crystal, system, method, zero-point energy [eV], harm. freq. [1/cm]
gaseous SbI⁺, "doublet, cation of: antimony monoiodide", ωB97X-D3(BJ), 0.017, 279